Computed values

amorphous phase of In-Ga-Zn-O with 1:3:6 cation stoichiometry, Zn atom (with a share of the trapped electrons; neighbours O at 1.99, 2.00 and 2.00 Å; nearest metal In at 2.59 Å; 4.65 Å from the defect) at interstitial H (charge -1; as a hydroxyl; nearest metals Zn at 2.4 Å, Zn at 2.7 Å, In at 2.7 Å, In at 2.7 Å and In at 2.8 Å)
functional: r²SCAN ΔSCF
remark: not checked against measurements; a learned potential made the glass; metals trap two of the electrons, and in HSE06 such forms are almost never as stable as charge +1; includes a lasting rearrangement of the glass; without the cell's charged background, about 0.2 eV higher per unit of positive charge
Zn 2p binding energy relative to the average for zinc in the defect-free film: 0.09 eV

amorphous phase of In-Ga-Zn-O with 3:1:2 cation stoichiometry, metal atom (of those within 4 Å) whose 1s level changes most at an O vacancy (charge +2)
functional: r²SCAN ΔSCF
remark: not checked against measurements; a learned potential made the glass; without the cell's charged background, about 0.2 eV higher per unit of positive charge; some sites include a lasting rearrangement of the glass
Zn 2p XPS binding-energy shift from the element's average in the defect-free film (lowest of 9 sites occupied by Zn): 0.39 eV
highest zinc 2p binding-energy shift among the 9 sites occupied by zinc, with that element's mean in the defect-free film taken as zero: 0.95 eV
Zn 2p core-level shift (CLS) averaged over the 5 sites with 3 O as bonded neighbours and referenced to the mean Zn binding energy in the defect-free film: 0.70 eV
Zn 2p core-level shift (CLS) averaged over the 4 sites with 4 O as bonded neighbours and referenced to the mean Zn binding energy in the defect-free film: 0.47 eV

low-density amorphous InGaZnO4 (4.75 g/cm³), Zn atom (neighbours O at 2.01, 2.04, 2.10 and 2.10 Å; H at 1.84 and 2.00 Å; nearest metal In at 2.97 Å; 1.84 Å from the defect) at an O vacancy holding two H (charge 0; as two H on metals; the missing O was bonded to 2 In, 1 Ga and 1 Zn; nearest metals Zn at 2.0 Å, Ga at 2.4 Å, In at 2.5 Å, In at 2.5 Å and Ga at 3.3 Å)
functional: HSE06 ΔSCF on r²SCAN geometries
remark: not checked against measurements; a learned potential made the glass
Zn 2p binding energy relative to the average for zinc in the defect-free film: -0.20 eV

amorphous In-Zn oxide (In:Zn = 1:3), Zn atom (neighbours O at 1.87, 1.95 and 2.02 Å; H at 1.64 Å; nearest metal Zn at 2.75 Å; 1.64 Å from the defect) at an O vacancy holding one H (charge +1; as H on metal; the missing O was bonded to 4 Zn; nearest metals Zn at 1.7 Å, Zn at 2.0 Å, Zn at 2.4 Å, Zn at 2.6 Å and Zn at 3.4 Å)
functional: LAK ΔSCF on r²SCAN geometries
remark: not checked against measurements; a learned potential made the glass; includes a lasting rearrangement of the glass; without the cell's charged background, about 0.2 eV higher per unit of positive charge
Zn 2p binding energy relative to the average for zinc in the defect-free film: 0.02 eV

non-crystalline In-Zn oxide of metal composition In:Zn = 1:5, Zn atom (with a share of the trapped electrons; neighbours O at 1.98, 2.00 and 2.13 Å; nearest metal Zn at 2.56 Å; 1.74 Å from the defect) at an O vacancy (charge 0; the missing O was bonded to 4 Zn; nearest metals Zn at 1.7 Å, Zn at 1.9 Å, Zn at 2.1 Å, Zn at 2.8 Å and Zn at 2.9 Å)
functional: HSE06 ΔSCF on r²SCAN geometries
remark: not checked against measurements; a learned potential made the glass; it may ionize in a larger cell
Zn 2p binding energy relative to the average for zinc in the defect-free film: -0.50 eV

non-crystalline Ga-Zn oxide of metal composition Ga:Zn = 1:2, Zn atom (neighbours O at 1.94, 1.97, 2.03 and 2.15 Å; nearest metal Zn at 2.72 Å; 3.2 Å from the defect) at an O vacancy (charge +2; the missing O was bonded to 4 Zn; nearest metals Zn at 2.2 Å, Zn at 2.6 Å, Zn at 3.0 Å, Ga at 3.1 Å and Zn at 3.2 Å)
functional: LAK ΔSCF on r²SCAN geometries
remark: not checked against measurements; a learned potential made the glass; without the cell's charged background, about 0.2 eV higher per unit of positive charge
Zn 2p binding energy relative to the average for zinc in the defect-free film: 0.16 eV

amorphous In-Ga-Zn oxide (In:Ga:Zn = 1:1:4), Zn atom (neighbours O at 1.87, 2.03 and 2.24 Å; H at 1.60 Å; nearest metal Ga at 2.69 Å; 1.6 Å from the defect) at interstitial H (charge -1; as H on metal; nearest metals Zn at 1.6 Å, Zn at 1.7 Å, Zn at 2.9 Å, Ga at 3.2 Å and In at 3.5 Å)
functional: HSE06 ΔSCF on r²SCAN geometries
remark: not checked against measurements; a learned potential made the glass; usually not the lowest form at this charge; includes a lasting rearrangement of the glass; without the cell's charged background, about 0.2 eV higher per unit of positive charge
Zn 2p binding energy relative to the average for zinc in the defect-free film: 0.36 eV

amorphous phase of In-Ga-Zn-O with 2:1:1 cation stoichiometry, Zn atom (with a share of the trapped electrons; neighbours O at 1.88 and 2.03 Å; H at 1.76 Å; nearest metal In at 2.68 Å; 1.47 Å from the defect) at an O vacancy holding one H (charge -1; as H on metal; the missing O was bonded to 2 In and 2 Zn; nearest metals Zn at 1.5 Å, In at 2.1 Å, In at 2.2 Å, Zn at 2.4 Å and In at 3.4 Å)
functional: HSE06 ΔSCF on r²SCAN geometries
remark: not checked against measurements; a learned potential made the glass; it may ionize in a larger cell; metals trap two of the electrons, and in HSE06 such forms are almost never as stable as charge +1; without the cell's charged background, about 0.2 eV higher per unit of positive charge
Zn 2p binding energy relative to the average for zinc in the defect-free film: 0.20 eV

a-Al2O3/a-InGaZn4O7 stack, Zn atom (bonded to 1 H at 1.69 Å and 3 O at 1.92 to 1.98 Å; bonded to the added H; 1.4 Å into the amorphous InGaZn4O7 from the interface) at an O vacancy with added 2 H (charge +2; 1.4 Å into the amorphous Al2O3 from the interface) in a stack
functional: r²SCAN ΔSCF on HSE06 geometries
remark: atoms' shifts narrowly missed their lab check; one small model of the interface; includes a wider rearrangement of the stack
Zn 2p chemical shift from the average binding energy in the bulk-like region of the amorphous InGaZn4O7 in the absence of the defect: 0.74 eV

amorphous phase of In-Ga-Zn-O with 1:1:2 cation stoichiometry, Zn atom (neighbours O at 1.90, 2.04, 2.08, 2.12 and 2.19 Å; nearest metal Ga at 2.73 Å), defect-free, melt-quenched sample 4
functional: r²SCAN ΔSCF
remark: not checked against measurements; a learned potential made the glass
Zn 2p binding energy relative to the average for zinc in the defect-free film: -0.14 eV

amorphous phase of In-Ga-Zn-O with 1:3:2 cation stoichiometry, Zn atom (neighbours O at 1.97, 2.04, 2.08 and 2.16 Å; nearest metal Ga at 3.15 Å; 3.43 Å from the defect) at interstitial H (charge +1; as a hydroxyl; nearest metals Ga at 2.4 Å, In at 2.7 Å, In at 2.7 Å, Ga at 3.0 Å and Zn at 3.3 Å)
functional: r²SCAN ΔSCF
remark: not checked against measurements; a learned potential made the glass; without the cell's charged background, about 0.2 eV higher per unit of positive charge
Zn 2p binding energy relative to the average for zinc in the defect-free film: 0.51 eV

amorphous phase of In-Ga-Zn-O with 3:1:1 cation stoichiometry, Zn atom (neighbours O at 1.91, 1.92, 1.98 and 2.07 Å; nearest metal Zn at 2.98 Å), defect-free, melt-quenched sample 1
functional: LAK ΔSCF on r²SCAN geometries
remark: not checked against measurements; a learned potential made the glass
Zn 2p binding energy relative to the average for zinc in the defect-free film: -0.15 eV

amorphous In-Zn oxide (In:Zn = 1:1), Zn atom (with a share of the trapped electrons; neighbours O at 1.95 and 1.96 Å; nearest metal Zn at 2.59 Å; 1.35 Å from the defect) at an O vacancy (charge 0; the missing O was bonded to 1 In and 3 Zn; nearest metals Zn at 1.4 Å, Zn at 1.8 Å, Zn at 1.9 Å, In at 2.3 Å and Zn at 3.0 Å)
functional: r²SCAN ΔSCF
remark: not checked against measurements; a learned potential made the glass
Zn 2p binding energy relative to the average for zinc in the defect-free film: 0.35 eV

non-crystalline Ga-Zn oxide of metal composition Ga:Zn = 1:1, Zn atom (neighbours O at 1.88, 1.98 and 2.01 Å; H at 1.61 Å; nearest metal Zn at 3.15 Å; 1.61 Å from the defect) at an O vacancy holding one H (charge +1; as H on metal; the missing O was bonded to 1 Ga and 3 Zn; nearest metals Zn at 1.7 Å, Zn at 1.8 Å, Zn at 2.6 Å, Ga at 3.2 Å and Ga at 3.2 Å)
functional: HSE06 ΔSCF on r²SCAN geometries
remark: not checked against measurements; a learned potential made the glass; includes a lasting rearrangement of the glass; without the cell's charged background, about 0.2 eV higher per unit of positive charge
Zn 2p binding energy relative to the average for zinc in the defect-free film: 0.11 eV

wurtzite ZnO [P63mc], vacancy of O next to a vacancy of O, charge +2, atom: Zn with 2 O at 1.95 to 1.96 Å and 3 Zn at 2.63 to 2.74 Å, 1.5 Å from the defect
functional: HSE06 ΔSCF on r²SCAN geometries
remark: such values missed their lab check, which had only other elements
Zn 2p XPS chemical shift relative to the defect-free host: 1.90 eV

amorphous phase of In-Ga-Zn-O with 2:2:1 cation stoichiometry, Zn atom (neighbours O at 1.91, 1.97, 2.00 and 2.07 Å; nearest metal Ga at 3.11 Å; 2.37 Å from the defect) at interstitial H (charge +1; as a hydroxyl; nearest metals Zn at 2.4 Å, Zn at 2.4 Å, In at 2.7 Å, In at 3.4 Å and Ga at 3.5 Å)
functional: HSE06 ΔSCF on r²SCAN geometries
remark: not checked against measurements; a learned potential made the glass; without the cell's charged background, about 0.2 eV higher per unit of positive charge
Zn 2p binding energy relative to the average for zinc in the defect-free film: 0.37 eV

a-Al2O3/a-InGaZnO4 stack, Zn atom (bonded to 4 O at 1.94 to 2.06 Å; 2.3 Å from the defect's centre; 7.0 Å into the amorphous InGaZnO4 from the interface) at an O vacancy (charge 0; 6.4 Å into the amorphous InGaZnO4 from the interface) in a stack
functional: HSE06 ΔSCF
remark: atoms' shifts narrowly missed their lab check; one small model of the interface
Zn 2p chemical shift from the average binding energy in the bulk-like region of the amorphous InGaZnO4 in the absence of the defect: 0.01 eV

non-crystalline In-Zn oxide of metal composition In:Zn = 2:1, Zn atom (neighbours O at 1.93, 2.02 and 2.03 Å; H at 1.63 Å; nearest metal Zn at 2.88 Å; 1.63 Å from the defect) at interstitial H (charge -1; as H on metal; nearest metals Zn at 1.6 Å, In at 2.1 Å, In at 3.1 Å, In at 3.6 Å and Zn at 3.6 Å)
functional: HSE06 ΔSCF on r²SCAN geometries
remark: not checked against measurements; a learned potential made the glass; usually not the lowest form at this charge; without the cell's charged background, about 0.2 eV higher per unit of positive charge
Zn 2p binding energy relative to the average for zinc in the defect-free film: -0.16 eV

amorphous In-Ga-Zn oxide (In:Ga:Zn = 2:1:3), nearest metal to an H on metal at interstitial H (charge -1)
functional: r²SCAN ΔSCF
remark: not checked against measurements; a learned potential made the glass; without the cell's charged background, about 0.2 eV higher per unit of positive charge; some sites aren't minima in HSE06; most sites probably have a lower form
Zn 2p core-level shift (CLS) averaged over 4 Zn sites and referenced to the mean Zn binding energy in the defect-free film: 0.16 eV
Zn 2p XPS binding-energy shift from the element's average in the defect-free film (lowest of 4 sites occupied by Zn): -0.34 eV
highest zinc 2p binding-energy shift among the 4 sites occupied by zinc, with that element's mean in the defect-free film taken as zero: 0.64 eV

amorphous phase of In-Ga-Zn-O with 4:2:3 cation stoichiometry, Zn atom (with a share of the trapped electrons; neighbours O at 1.98, 2.04 and 2.06 Å; nearest metal In at 2.61 Å; 3.67 Å from the defect) at an O vacancy holding one H (charge -1; as H on metal; the missing O was bonded to 3 In and 1 Zn; nearest metals In at 2.2 Å, In at 2.2 Å, Zn at 2.3 Å, In at 2.3 Å and Ga at 3.2 Å)
functional: r²SCAN ΔSCF
remark: not checked against measurements; a learned potential made the glass; it may ionize in a larger cell; metals trap two of the electrons, and in HSE06 such forms are almost never as stable as charge +1; without the cell's charged background, about 0.2 eV higher per unit of positive charge
Zn 2p binding energy relative to the average for zinc in the defect-free film: -0.21 eV